{"formula": "orthorhombic In4GeS3", "sg": "No. 59", "xc": "SevenNet-l3i5 (machine-learned potential)", "remark": "doubtful: it relaxed to a cell whose proportions differ from the given one's by over 8%", "volume per atom [Å3/atom]": 27.0}
{"formula": "rhombohedral ordered Cd0.4Zn0.6S0.2Te0.8 (11-20)", "sg": "No. 160", "case": "6.5 Å film", "xc": "r²SCAN", "electron affinity χ [eV]": 3.53}
{"formula": "tetragonal Pd5AgSi", "sg": "No. 123", "case": "Pb incorporated on the Ag sublattice, 1 in 4", "xc": "r²SCAN", "substitution energy [eV]": -1.07}
{"formula": "orthorhombic ordered Zr2ZnIn0.25Ga0.75", "sg": "No. 71", "xc": "r²SCAN", "remark": "doubtful: it includes the strain energy of another functional's geometry", "enthalpy of formation [eV/atom]": -0.42}
{"formula": "orthorhombic Ta7MoSi4", "sg": "No. 74", "case": "far pair", "xc": "HSE12s", "remark": "doubtful: it includes the strain energy of another functional's geometry", "E_int of the pair (< 0 for attraction) [eV]": 0.005}
{"formula": "Zr8Cu", "sg": "I4/mmm", "case": "(100) surface, 14.2 Å film", "xc": "r²SCAN", "avg. NN distance rNN [angstrom]": 2.984, "z_max − z_min of the slab's atomic positions [angstrom]": 12.41, "shortest interatomic distance [angstrom]": 2.641}
{"formula": "Ir8Pt", "sg": "I4/mmm", "case": "(101) surface, 3.5 Å film", "xc": "PBEsol", "specific surface energy [J/m2]": 3.12}
{"formula": "Ti5In", "sg": "P-62m", "case": "(10-10) surface, 8.7 Å film", "xc": "r²SCAN", "specific surface energy [J/m2]": 2.24}
{"formula": "hexagonal Nb3Se4", "sg": "No. 176", "case": "Lu incorporated on the Nb sublattice, 1 in 12", "xc": "r²SCAN", "density of states within about 0.4 eV of the Fermi energy [states/eV per atom]": 0.318}
{"formula": "Eu2Hf2O7 pyrochlore", "case": "neutral O vacancy (next to 2 Hf), 44-atom cell", "xc": "r²SCAN", "density of states within about 0.4 eV of the Fermi energy [states/eV per atom]": 0.270, "spin polarization near the Fermi level [%]": 100, "total spin magnetic moment of the cell [μ_B]": 50, "largest single-site spin moment (m_max) [μ_B]": 6.074}
{"formula": "Mg3Y3Ir2Au", "case": "thin (10-10)-oriented layer, about 13 Å thick (on the ordered crystal's own axes)", "xc": "HSE06", "work function [eV]": 2.91}
{"formula": "tetragonal Zr2Pt2GaBi (110)", "sg": "No. 122", "case": "4.5 Å film", "xc": "LDA", "remark": "doubtful: it includes the strain energy of another functional's geometry", "specific surface energy [J/m2]": 1.67}
{"formula": "CoAl5", "sg": "P-3m1", "xc": "optB88-vdW", "magnetic moment per atom [Bohr magnetons per atom]": 0.08}
{"formula": "monoclinic LiTiSi2O6 (001)", "sg": "No. 15", "case": "9.9 Å film", "xc": "PBEsol", "E_vac − E_VBM [eV]": 5.71}
{"formula": "stannite Cu2ZnGeSe4", "case": "Fe incorporated on the Cu sublattice, 1 in 8", "xc": "r²SCAN+rVV10", "substitution energy [eV]": 0.57}
{"formula": "tetragonal ZrMoO4", "sg": "No. 141", "xc": "PBEsol+SOC", "magnetic moment per atom [Bohr magnetons per atom]": 0.33}
{"formula": "BaTl2Cr2O8", "sg": "R-3m", "case": "neutral O interstitial, 26-atom cell", "xc": "r²SCAN+rVV10", "total spin magnetic moment of the cell [μ_B]": 2, "largest single-site spin moment (m_max) [μ_B]": 1.528}
{"formula": "orthorhombic MgLa2Cu4Si3", "sg": "No. 21", "xc": "r²SCAN+SOC", "density of states within about 0.4 eV of the Fermi energy [states/eV per atom]": 0.432}
{"formula": "trigonal Mg3IrZn8", "sg": "No. 156", "case": "neutral Zn vacancy (site 3 of 4), 36-atom cell", "xc": "r²SCAN", "average displacement of first-nearest-neighbor atoms away from the defect site [angstrom]": -0.068, "greatest distance moved by any host atom [angstrom]": 0.514}
{"formula": "trigonal BaZrAs2O8", "sg": "No. 147", "case": "Sn incorporated on the As sublattice, 1 in 6", "xc": "r²SCAN", "total spin magnetic moment of the cell [μ_B]": 1, "largest single-site spin moment (m_max) [μ_B]": 0.752}
{"formula": "orthorhombic ordered In0.4Ga0.6N", "sg": "No. 44", "case": "neutral Ga vacancy (site 2 of 2), 30-atom cell, from the pure elements", "xc": "optPBE-vdW", "remark": "doubtful: it includes the strain energy of another functional's geometry", "formation enthalpy [eV]": 7.47}
{"formula": "tetragonal La5CS4 (110)", "sg": "No. 87", "case": "12.9 Å film", "xc": "optB88-vdW", "remark": "doubtful: it includes the strain energy of another functional's geometry", "specific surface energy [J/m2]": 0.99}
{"formula": "InSbS2", "sg": "Cm", "xc": "HSE06", "computed electronic band gap [eV]": 0.75}
{"formula": "tetragonal Cs2TeI4", "sg": "No. 139", "case": "Sb incorporated on the Te sublattice, 1 in 4", "xc": "HSE06", "remark": "doubtful: it includes the strain energy of another functional's geometry", "substitution energy [eV]": 0.04}
{"formula": "W2ReMoS6Se2", "case": "sheet", "xc": "PET-OMAD-S (machine-learned potential)", "alloy formation energy referenced to the corresponding WMoS3Se and WReS3Se sheets [meV atom⁻¹]": -15.35}
{"formula": "hexagonal Mg3BN3", "sg": "No. 194", "case": "Se incorporated on the B sublattice, 1 in 8", "xc": "BLYP", "total spin magnetic moment of the cell [μ_B]": 1, "largest single-site spin moment (m_max) [μ_B]": 0.228}
{"formula": "tetragonal Pt2NiGa", "sg": "No. 123", "case": "Al incorporated on the Ga sublattice, 1 in 8", "xc": "optB86b-vdW", "remark": "doubtful: it includes the strain energy of another functional's geometry", "substitution energy [eV]": -1.00}
{"formula": "tetragonal Ca3Pd2Ag (110)", "sg": "No. 123", "case": "7.5 Å film", "xc": "PBEsol", "remark": "doubtful", "density of states within about 0.2 eV of the Fermi energy [states/eV per atom]": 0.354}
{"formula": "tetragonal V2Pt9Ag", "sg": "No. 123", "case": "Au incorporated on the Pt sublattice (site 1 of 4), 1 in 18", "xc": "PBEsol", "remark": "doubtful", "total spin magnetic moment of the cell [μ_B]": 1.641}
{"formula": "trigonal Ni2Cu7", "sg": "No. 162", "xc": "HISS", "density of states within about 0.4 eV of the Fermi energy [states/eV per atom]": 0.287}
{"formula": "MgSc2Br6", "sg": "C2/m", "xc": "rev-vdW-DF2", "density of states within about 0.4 eV of the Fermi energy [states/eV per atom]": 0.509}
{"formula": "NaMoF6", "sg": "Fm-3m", "case": "(001) surface, 8.3 Å film", "xc": "HSE06", "computed electronic band gap [eV]": 2.24}